GdAl2Si2 (gadolinium aluminum silicide) (No. 164), (11-20) surface plane, thickness t = 8.3 Å
functional: DFT (PBEsol)
electronic density of states near the Fermi level (within about 0.2 eV): 0.628 states/eV per atom
degree of spin polarisation around EF: -13.43 %
largest single-site spin moment (m_max): 6.996 Bohr magnetons

intermetallic La3PdZn (No. 12)
functional: DFT (PBEsol)
formation enthalpy: -0.39 eV atom⁻¹

chalcopyrite BeSiAs2 (No. 122)
functional: r2SCAN meta-GGA
calculated band gap: 1.32 eV

Ba4Hf3S10 (I4/mmm), Bi substituting for Hf (site 2 of 2), 1 in 6
functional: mBEEF
remark: doubtful: it includes the strain energy of another functional's geometry
substitutional energy: 6.07 eV

BaIrGaO6 (barium iridium gallium oxide) (No. 149), (11-20) surface plane, thickness t = 5.2 Å
functional: DFT (PBEsol)
ionisation energy: 5.98 eV

AlGa4NP4 (No. 8)
functional: DFT (PBEsol)
formation enthalpy: -0.42 eV atom⁻¹

ordered Ba0.5Sr0.5Ir (No. 26)
functional: optB88-vdW
remark: doubtful: it includes the strain energy of another functional's geometry
mixing energy relative to BaIr and SrIr in the Pnma structure: 7.333 meV atom⁻¹

AuAg2S2 (gold silver sulfide) (No. 139)
functional: HSE06 hybrid DFT
remark: doubtful: it includes the strain energy of another functional's geometry
formation enthalpy: -0.05 eV atom⁻¹